First-principles data

| Formula | Space group | Method | Electron effective mass m* [m0] |
|---|---|---|---|
| Zn2Mg2BeSeTe4 | Cm | DFT (r2SCAN) | 0.22 |